Computed values

formula, symmetry, functional, distance to the next valence band of its spin [eV]
Br8 Co1 Li3 Na3, "R-3m, rhombohedral", r²SCAN+U+rVV10, 0.10
A-site-ordered perovskite GdCu₃Fe₄O₁₂, -, r²SCAN+U, 0.00
Li8CoN3, C2/m, r²SCAN, 0.11
Cl6 H2 Ir1, "C2/c, monoclinic", r²SCAN+rVV10, 0.11
K3Sc3NpS8, R-3m, r²SCAN+rVV10, 0.21
Br10 Ru1 Y6, "P-1, triclinic", r²SCAN+rVV10, 0.12
Ag1 Np1 S5 Sr2, "Cmc2₁, orthorhombic", r²SCAN, 0.11
Cl2 O2 Pd1, "P-1, triclinic", r²SCAN+rVV10, 0.05
ZnFeSiO4, Cmcm, r²SCAN+U, 1.18
Na2Fe(SO4)F3, P21/m, r²SCAN+U, 0.00
HgIrF6, R-3, r²SCAN, 0.03
Bi2 Rb3 Te6 U1, "C2/m, monoclinic", r²SCAN+rVV10, 0.04